Al$_{2}$TiS$_{4}$ (P-4m2)
functional: HSE06+D3
largest site-resolved magnetic moment: 1.13 μ_B
saturation magnetic polarisation J$_{s}$: 0.00 T

Sr$_{3}$ZrO$_{5}$ (Pnma)
functional: r2SCAN
volumetric mass density: 4.97 g cm⁻³
energy above the lowest-energy combination of other phases: 75 meV/atom
crystal binding energy relative to isolated atoms: 6.05 eV/atom

KTeCl$_{6}$ (C2/c)
functional: r2SCAN+rVV10
volumetric mass density: 2.74 g cm⁻³
energy above the lowest-energy combination of other phases: 36 meV/atom
crystal binding energy relative to isolated atoms: 2.49 eV/atom

Fe$_{6}$NiRh$_{4}$Ga (P4/mmm)
functional: r2SCAN
cell volume per atom: 12.8 Å3/atom

CoRhAs (Pnma)
functional: PBEsol
elastic shear modulus: 62 GPa
tensile modulus: 168 GPa

PtAu$_{2}$ZrO$_{5}$ (Pmn2$_{1}$)
functional: r2SCAN
enthalpy of formation: -1.41 eV/atom

CrS (C2/c)
functional: r2SCAN
volumetric mass density: 4.18 g cm⁻³
energy above the lowest-energy combination of other phases: 18 meV/atom
crystal binding energy relative to isolated atoms: 4.10 eV/atom
expt.: density 4.09 g/cm³ (monoclinic, theoretical density); CrS (phase not stated): cohesive energy 824 kJ/mol (heats of formation)

CrMoO$_{4}$ (I4$_{1}$md)
functional: r2SCAN+U
compression modulus: 227 GPa